Computed values

[r2SCAN] SnGeSi [P3m1]: unit-cell edge length a = 4.173 Å, lattice constant c = 10.23 Å, mass per unit volume = 4.723 g/cm³, ⟨d_NN⟩ = 2.495 Å
[r2SCAN] WSrF6 [P312]: unit-cell edge length a = 5.394 Å, lattice constant c = 5.377 Å, mass per unit volume = 4.723 g/cm³, ⟨d_NN⟩ = 2.025 Å